Sr2BeSb2 (Cmc21); HSE06; V/N 31.9 Å3/atom
Ti2RuCu (Fm-3m); r2SCAN+rVV10; V/N 14.2 Å3/atom
In2Ga3As4Sb (R3m); PBEsol; V/N 26.1 Å3/atom
cubic sodium borohydride (F-43m); WC; V/N 8.9 Å3/atom
L12 PtCo3; r2SCAN; V/N 12.2 Å3/atom
tin disulfide (SnS2) (Pbcn); PET-OMAD-S (machine-learned potential); V/N 22.1 Å3/atom
MgCu2SnSe3Te (Cm); rVV10; V/N 26.6 Å3/atom
Na2AlH5 (P4/mmm); LDA; V/N 11.5 Å3/atom
HfSi2C3 (P3m1); r2SCAN; V/N 12.1 Å3/atom
CuAl7 (Cmmm); EAM (force field); V/N 16.0 Å3/atom
La2Fe2Al2C (C2/m), biaxial ε∥ = -0.8%, (001) plane; r2SCAN; V/N 18.8 Å3/atom
NaLiS (F-43m); mBEEF; V/N 19.1 Å3/atom
SnGe4C (I-4m2), at 3 GPa; HSE06; V/N 19.8 Å3/atom
Cs2SrCl4 (I4/mmm); PBEsol; V/N 38.1 Å3/atom
ScZrTaO6 (P4_2nm); r2SCAN+rVV10; V/N 12.1 Å3/atom
BeZnSe2 (P-4m2), uniaxially strained by +2% along [001]; SOGGA; V/N 19.5 Å3/atom